First-principles data

PW91+SOC run on simple cubic bismuth [Pm-3m, #221] finished: density of electronic states g(E) within roughly 0.2 eV on either side of the Fermi level = 0.602 states/eV per atom, mean magnitude of the group velocity on the Fermi surface = 12.21 10⁵ m/s